[r²SCAN] RbPd2O3 (R-3m): mean Bader basin volume (Rb) = 25.1 Å³, mean Bader basin volume (Pd) = 17.2 Å³, mean Bader basin volume (O) = 12.6 Å³
[r²SCAN] Pd3PtZn4 (Pmmm): mean Bader basin volume (Pd) = 16.6 Å³, mean Bader basin volume (Pt) = 18.8 Å³, mean Bader basin volume (Zn) = 10.8 Å³
[r²SCAN] hexagonal MnPdP (P-62m): mean Bader basin volume (Mn) = 10.1 Å³, mean Bader basin volume (Pd) = 15.7 Å³, mean Bader basin volume (P) = 15.2 Å³
[r²SCAN] orthorhombic CaPd6Cu6 (Immm): mean Bader basin volume (Ca) = 12.3 Å³, mean Bader basin volume (Pd) = 17.1 Å³, mean Bader basin volume (Cu) = 11.7 Å³
[r²SCAN] orthorhombic Pt3Cu2Ga (Cmmm): mean Bader basin volume (Pt) = 17.4 Å³, mean Bader basin volume (Cu) = 10.2 Å³, mean Bader basin volume (Ga) = 10.0 Å³
[r²SCAN] orthorhombic La2NiAu (Pmc2_1): mean Bader basin volume (La) = 24.2 Å³, mean Bader basin volume (Ni) = 23.3 Å³, mean Bader basin volume (Au) = 29.6 Å³
[r²SCAN+U] monoclinic BaSr2CoF8 (P2/m): mean Bader basin volume (Ba) = 23.3 Å³, mean Bader basin volume (Sr) = 16.6 Å³, mean Bader basin volume (Co) = 10.3 Å³, mean Bader basin volume (F) = 15.0 Å³
[r²SCAN] orthorhombic Fe3Ni3Ir2 (Immm): mean Bader basin volume (Fe) = 10.5 Å³, mean Bader basin volume (Ni) = 11.4 Å³, mean Bader basin volume (Ir) = 15.8 Å³